Calculated properties

When the aqueous reaction H2O + H10O7Si5 (SMILES O[Si]1(O)O[SiH2]O[SiH2]O[SiH2]O[SiH2]O1) → Si(OH)3(OSiH2OSiH2OSiH2OSiH2OH) (in pure water, 1 M undissociated molecules, continuum solvation only) is calculated with DLPNO-CCSD(T)/CBS//B3LYP-D4 plus ωB97M-V/SMD solvation (remark: checked against only a few measurements), the ΔG_rxn at 25 °C is 28.8 kJ/mol.